Simulation summary

monoclinic Ag2In2SeS3 (No. 5) | HSE06 with spin-orbit coupling | Eg (HSE06+SOC) 1.23 eV
RbScSnO4 (C2/m) | HSE06 | calculated electronic band gap 4.53 eV
L12 PdCu3 (No. 221) | r2SCAN | shear modulus G 53 GPa | modulus of elasticity in tension 145 GPa
orthorhombic TiMoB2 (No. 38) | linear response in r²SCAN | λep 0.15
orthorhombic Ta3W2Os (No. 65) | r2SCAN | net magnetic moment μ 0.00 Bohr magnetons per atom
orthorhombic SrMgSn (No. 62) | r2SCAN | shear modulus G 30 GPa | modulus of elasticity in tension 72 GPa
orthorhombic MgNiIn4 (1 3 0) surface (No. 63), no spin | r²SCAN+rVV10 | surface energy 0.88 J/m2
Ni2CrO2(BO3) (Pbam) | r²SCAN+U | largest site-resolved magnetic moment 2.44 μB | net magnetization 0.00 T | energy of the lowest non-ferromagnetic order relative to the ferromagnetic state -22 meV per magnetic atom
orthorhombic CsDyBeTe3 (No. 63) | r2SCAN (remark: 4f moments left out) | net magnetic moment μ 0.00 Bohr magnetons per atom
monoclinic BeAl2SiN4 (No. 7) | r²SCAN+rVV10 | calculated Eg^dir 5.73 eV
rhombohedral HgZnTeS (No. 160) | r²SCAN+rVV10 | density 6.62 g/cm^3 | energy relative to competing phases 153 meV per atom | cohesive energy per atom 2.42 eV per atom
MgGa2SnN4 (I-42m) | HSE06 | calculated Eg^dir 2.44 eV | calculated SOC-corrected band gap 2.43 eV | density 5.61 g/cm^3 | energy relative to competing phases 46 meV per atom